DFT results

Ca2La2Ru [P2/m, monoclinic] by hybrid DFT (HSE06) => density of states within about 0.4 eV of the Fermi energy 0.747 states/eV per atom
Al4N2PAs [P3m1, trigonal], neutral nitrogen vacancy (site 2 of 2), cell size N_atoms = 32 by PBEsol+D3(BJ)+SOC => density of states within about 0.4 eV of the Fermi energy 0.138 states/eV per atom
CaPd2GeSi [P4/nmm, tetragonal] by hybrid DFT (HSE06) => density of states within about 0.4 eV of the Fermi energy 0.375 states/eV per atom
La2AuZnSi2 [P-6m2, hexagonal] by hybrid DFT (HSE06) => density of states within about 0.4 eV of the Fermi energy 0.544 states/eV per atom
YCu4P2 [P42/mnm], neutral Cu-on-Y antisite, 28-atom cell by hybrid DFT (HSE06) => density of states within about 0.4 eV of the Fermi energy 0.169 states/eV per atom
Hf3Au2CuAl3 [P31m, trigonal], neutral aluminum on the hafnium site, cell size N_atoms = 27 by HSE12 => density of states within about 0.4 eV of the Fermi energy 0.249 states/eV per atom
Sc4IrAl3 [Pmmm], neutral Ir-on-Sc antisite (next to 4 Al, 4 Ir and 6 Sc), 32-atom cell by r2SCAN+SOC => density of states within about 0.4 eV of the Fermi energy 0.417 states/eV per atom
W2IrRh [I4/mmm, tetragonal] by hybrid DFT (HSE06) => density of states within about 0.4 eV of the Fermi energy 0.358 states/eV per atom
Cu3SbS4 [Pmn21], Pb substituting for Sb, 1 in 4 by DFT (r2SCAN) => density of states within about 0.4 eV of the Fermi energy 0.311 states/eV per atom
TaCoAl5 [P4/mmm, tetragonal], substitutional iridium on the cobalt site, sublattice concentration 1/4 by DFT-LDA => density of states within about 0.4 eV of the Fermi energy 0.483 states/eV per atom
Rh4SiP [R-3m, rhombohedral], substitutional carbon on the phosphorus site, sublattice concentration 1/4 by BEEF-vdW => density of states within about 0.4 eV of the Fermi energy 0.559 states/eV per atom
nickel disilicide [Fm-3m, cubic], substitutional bismuth on the nickel site, sublattice concentration 1/16 by DFT-LDA => density of states within about 0.4 eV of the Fermi energy 0.366 states/eV per atom
HfMn2Pt9 [P4/mmm, tetragonal], neutral platinum vacancy (site 2 of 4), cell size N_atoms = 24 by DFT (PBEsol) => density of states within about 0.4 eV of the Fermi energy 0.688 states/eV per atom, spin polarisation of the electronic states near the Fermi level 31.84 %, total spin moment per cell 16.39 μB, maximum local spin moment 3.856 μB
h-TiAl2, substitutional platinum on the aluminum site (site 1 of 3), sublattice concentration 1/24 by hybrid DFT (HSE06) => density of states within about 0.4 eV of the Fermi energy 0.350 states/eV per atom
TiNbCo4Al2 [P-4m2, tetragonal], substitutional zirconium on the titanium site, sublattice concentration 1/4 by DFT (r2SCAN) => density of states within about 0.4 eV of the Fermi energy 0.766 states/eV per atom
Zr8CN7 [P4/mmm, tetragonal], neutral nitrogen vacancy (site 4 of 4), cell size N_atoms = 32 by rMS-RPBEl => density of states within about 0.4 eV of the Fermi energy 0.318 states/eV per atom